DFT results

Within DFT (PBEsol), rhombohedral ZnZrO3 in R-3, rhombohedral is found to have a crystallographic density Dx of 5.870 g/cm³, an avg. NN distance rNN of 2.038 Å, a length of lattice vector a of 5.358 Å, a c-axis length of 13.97 Å and an average nearest-neighbor distance at the 6-coordinate Zr site of 2.107 Å.
rhombohedral In5Al2AsSb6 in R3m, rhombohedral was studied in PET-OMAD-S (machine-learned potential), where its atomic volume equals 32.0 A^3/atom.
Within DFT (r2SCAN), Sr3CaN2Cl2 in R-3m is found to have a static εr of 19.4.
Within DFT (PBEsol), cubic ZrNi2In in Fm-3m, cubic (lattice fixed to that of TiNi2In) (remark: without LO-TO splitting) is found to have a highest phonon wavenumber at q = 0 (without LO–TO splitting) of 242 1/cm.
trigonal SrCa2P2 in P-3m1, trigonal was studied in DFT (PBEsol) (remark: without LO-TO splitting), where its highest phonon wavenumber at q = 0 (without LO–TO splitting) equals 263 1/cm.
trigonal Hf2ZrSe4Te2 in P3m1, trigonal was studied in DFT (r2SCAN) (remark: doubtful: it includes the strain energy of another functional's geometry), where its ΔHf equals -1.37 eV per atom.
Within revTPSS, tetragonal NiAu3 in I4/mmm, tetragonal is found to have an electronic density of states near the Fermi level (within about 0.2 eV) of 0.555 states/eV per atom and a total energy with respect to the P4/mmm structure of 38.71 meV atom⁻¹.
Within DFT (PBEsol), tetragonal Mg2CdZnO4 in P-4m2, tetragonal (uniaxial strain ε = +0.5% along [001]) is found to have a strain energy of -0.070 meV atom⁻¹ and a longitudinal stress in uniaxial tension (+) or compression (−) of 0.230 GPa.